Computed values

HSE gives Au on the Ga site (Au_Ga) in zinc blende GaAs (charge +1, spin 3/2, about C3v symmetry, nucleus: As with 4 Ga at 2.45 to 2.46 Å, 6.19 Å from the atom with the most spin, mean of 6 alike) (remark: the ground state is unsure; the isotropic part lacks core polarization; in a test radical the isotropic part was over 25% off the all-electron value) an isotropic hyperfine coupling to arsenic-75 of 4.11 MHz and a ⁷⁵As dipolar hyperfine coupling A_dip (A∥ = A_iso + 2A_dip) of 5.97 MHz.